First-principles data

[r²SCAN ΔSCF on r²SCAN+rVV10 geometries] hydroxylated wz-ZnO(0001) (5.6 μ-OH nm⁻²), surface Zn atom (bonded to 3 O, and to N of the adsorbate; 1.4 Å below the adsorbate-free surface's top heavy atom; one of 2 alike) beside intact adsorbed N2H4, coverage 0.92 × 10¹⁴ cm⁻² (remark: the slab has an unscreened polarization field; the slab's own field lowers the top's lines by roughly 0.2 eV against the substrate's; its calibration, in a metal, may not carry over; a bond of the surface opens): Zn 2p3/2 binding energy (referenced to the vacuum level of the adsorbate-free surface, calibrated to one measured line) = 1024.47 eV